Calculated properties

- La4TaAs2Te (P2/m): DFT-PBEsol electronic density of states near the Fermi level (within about 0.2 eV) 1.127 states/eV per atom, G$_{VRH}$ 24.92 GPa, VRH Young's modulus 66.11 GPa, Poisson's ratio (Hill) 0.326, polycrystalline P-wave velocity 3.673 km s⁻¹, transverse sound velocity v$_t$ of the polycrystalline aggregate 1.865 km s⁻¹
- FeMnGe$_2$ (P4/mmm), -2.25% biaxial (100) strain at constant perpendicular cell length: DFT-PBEsol electronic density of states near the Fermi level (within about 0.2 eV) 0.728 states/eV per atom, average electron speed at the Fermi level 3.080 10⁵ m/s, spin polarisation near the Fermi level -29.02 %, largest single-site spin moment (m$_{max}$) 0.632 μ_B, E(ε) − E(0) 19.02 meV atom⁻¹, mean in-plane stress σ$_∥$ (positive = tensile) -11.81 GPa
- trigonal barium disilicide, ε_[1-100] = -3%, uniaxial: LAK electronic density of states near the Fermi level (within about 0.2 eV) 0.243 states/eV per atom, average electron speed at the Fermi level 5.774 10⁵ m/s
- A15 V3Ge (Pm-3n), +1% uniaxial strain along [110]: BLYP electronic density of states near the Fermi level (within about 0.2 eV) 1.584 states/eV per atom
- Mn2FeGa (F-43m): PBEsol+SOC (remark: doubtful) electronic density of states near the Fermi level (within about 0.2 eV) 0.970 states/eV per atom, largest single-site spin moment (m$_{max}$) 2.554 μ_B, magnitude of the largest atomic orbital magnetic moment 0.030 μ_B
- Nb$_2$PdS$_6$ (C2/m), uniaxial [010] strain of +2%, laterally clamped: r2SCAN+D3(BJ) electronic density of states near the Fermi level (within about 0.2 eV) 0.103 states/eV per atom, E(ε) − E(0) 4.199 meV atom⁻¹, longitudinal stress in uniaxial tension (+) or compression (−) 3.609 GPa
- Sn$_2$AlCo$_2$ (P-3m1): DFT (r2SCAN) electronic density of states near the Fermi level (within about 0.2 eV) 0.333 states/eV per atom, G$_{VRH}$ 72.89 GPa, VRH Young's modulus 186.3 GPa, single-crystal elastic constant C11 224.6 GPa, single-crystal elastic constant C12 91.83 GPa, single-crystal elastic constant C13 94.22 GPa
- Sn$_4$GeSiC$_2$ (Pm), ε_[100] = +3%, uniaxial: DFT (r2SCAN) electronic density of states near the Fermi level (within about 0.2 eV) 0.204 states/eV per atom, E(ε) − E(0) 8.098 meV atom⁻¹, longitudinal stress in uniaxial tension (+) or compression (−) 3.818 GPa
- Fe3Pd (Immm): mBEEF electronic density of states near the Fermi level (within about 0.2 eV) 0.650 states/eV per atom, average electron speed at the Fermi level 4.157 10⁵ m/s, spin polarisation near the Fermi level -60.12 %, largest single-site spin moment (m$_{max}$) 2.909 μ_B
- CrB-type scandium monosilicide (Cmcm), under biaxial strain of +2% in the (100) plane: DFT (LDA) electronic density of states near the Fermi level (within about 0.2 eV) 0.593 states/eV per atom, average electron speed at the Fermi level 3.883 10⁵ m/s
- NiFe$_2$ (Cmcm): hybrid DFT (HSE06) electronic density of states near the Fermi level (within about 0.2 eV) 0.405 states/eV per atom, spin polarisation near the Fermi level -51.94 %, largest single-site spin moment (m$_{max}$) 3.169 μ_B
- Ni$_2$Fe$_2$Co$_3$Mn (P-4m2), same cell size and shape as MnCo$_3$Pt$_2$Ni$_2$: DFT-PBEsol electronic density of states near the Fermi level (within about 0.2 eV) 1.064 states/eV per atom, spin polarisation near the Fermi level -55.71 %, largest single-site spin moment (m$_{max}$) 3.291 μ_B, uniaxial magnetocrystalline anisotropy constant K$_u$ (positive for easy axis) -0.557 MJ/m³, μ$_{orb}$ of the most magnetic element 0.009 μ_B
- Rh$_2$YB$_2$C (I4/mmm), at a pressure of 20 GPa: hybrid DFT (HSE06) electronic density of states near the Fermi level (within about 0.2 eV) 0.206 states/eV per atom
- Ni$_3$Co$_3$Mo$_2$ (P-6m2): r2SCAN-L electronic density of states near the Fermi level (within about 0.2 eV) 0.961 states/eV per atom
- HFeOSe (Pm), -3% biaxial (010) strain at constant perpendicular cell length: DFT-PBEsol electronic density of states near the Fermi level (within about 0.2 eV) 0.460 states/eV per atom, largest single-site spin moment (m$_{max}$) 2.623 μ_B, E(ε) − E(0) 6.742 meV atom⁻¹, mean in-plane stress σ$_∥$ (positive = tensile) -2.913 GPa
- AlIrLu (P-62m): HSE12s+SOC electronic density of states near the Fermi level (within about 0.2 eV) 0.524 states/eV per atom
- NbMo2Ni (R-3m): HSEsol electronic density of states near the Fermi level (within about 0.2 eV) 0.678 states/eV per atom, average electron speed at the Fermi level 5.202 10⁵ m/s
- Ag$_7$Ir (Fm-3m): r2SCAN+rVV10 electronic density of states near the Fermi level (within about 0.2 eV) 0.366 states/eV per atom
- RuI$_3$ (ruthenium(III) iodide) (P6$_3$/mcm), sheared by +1.5% between the [0001] and [1-100] axes: vdW-DF3-opt2 electronic density of states near the Fermi level (within about 0.2 eV) 0.980 states/eV per atom
- ZrY$_2$P$_3$ (P-3m1): mBEEF electronic density of states near the Fermi level (within about 0.2 eV) 0.265 states/eV per atom
- InCd$_3$ (Pm-3m), under biaxial strain of +2.4% in the (001) plane: DFT-PBEsol electronic density of states near the Fermi level (within about 0.2 eV) 0.356 states/eV per atom, average electron speed at the Fermi level 13.55 10⁵ m/s, mean in-plane stress σ$_∥$ (positive = tensile) 1.975 GPa
- Pt$_4$CdCa$_2$Ge$_3$ (P-4m2): hybrid DFT (HSE06) electronic density of states near the Fermi level (within about 0.2 eV) 0.392 states/eV per atom
- AgZrLaN (Cmcm), under biaxial strain of +2% in the (100) plane: vdW-DF-C09 electronic density of states near the Fermi level (within about 0.2 eV) 0.627 states/eV per atom
- CaLaFe4Ge4 (P4/mmm): vdW-DF2 electronic density of states near the Fermi level (within about 0.2 eV) 0.655 states/eV per atom, spin polarisation near the Fermi level 5.98 %, largest single-site spin moment (m$_{max}$) 2.313 μ_B
- SnHg$_4$S$_3$Te$_2$ (R3m): r2SCAN+rVV10 electronic density of states near the Fermi level (within about 0.2 eV) 0.306 states/eV per atom
- Ru$_7$Ir (Fm-3m): LAK electronic density of states near the Fermi level (within about 0.2 eV) 0.960 states/eV per atom
- Sn$_2$Au$_2$CuAg (Immm), ε_[100] = -2%, uniaxial: DFT (r2SCAN) electronic density of states near the Fermi level (within about 0.2 eV) 0.322 states/eV per atom, E(ε) − E(0) 1.380 meV atom⁻¹, longitudinal stress in uniaxial tension (+) or compression (−) -0.867 GPa
- CGeSi (P-3m1): rMS-RPBEl electronic density of states near the Fermi level (within about 0.2 eV) 0.144 states/eV per atom
- In4PSb3 (R3m), -2.25% uniaxial strain along [0001], other dimensions held: DFT (LDA) electronic density of states near the Fermi level (within about 0.2 eV) 0.057 states/eV per atom
- Ru$_7$Co$_3$ (C2/m), same cell size and shape as Co$_3$Ni$_7$: WC electronic density of states near the Fermi level (within about 0.2 eV) 0.827 states/eV per atom
- IrTa$_2$O$_6$ (P-3m1): DFT (r2SCAN) electronic density of states near the Fermi level (within about 0.2 eV) 0.484 states/eV per atom, G$_{VRH}$ 97.05 GPa, VRH Young's modulus 260.6 GPa, single-crystal elastic constant C11 422.2 GPa, single-crystal elastic constant C12 201.1 GPa, single-crystal elastic constant C13 211.9 GPa
- CrCs$_2$ClBr$_5$ (I4mm), +2.4% biaxial (001) strain at constant perpendicular cell length: DFT-PBEsol electronic density of states near the Fermi level (within about 0.2 eV) 1.130 states/eV per atom, spin polarisation near the Fermi level 72.24 %, largest single-site spin moment (m$_{max}$) 2.093 μ_B, E(ε) − E(0) 2.828 meV atom⁻¹, mean in-plane stress σ$_∥$ (positive = tensile) 0.499 GPa